- Ge3Si3C2 (#160), Si_Ge[0] (next to 4 Si), 32 atoms/cell: DFT (PBEsol) mean outward displacement of first-shell atoms from the defect site -0.026 Å, largest host-atom relaxation distance 0.028 Å
- Cs2TiBrICl4(100) surface (#107), thickness t = 3.7 Å: B3LYP E_vac − E_CBM 3.88 eV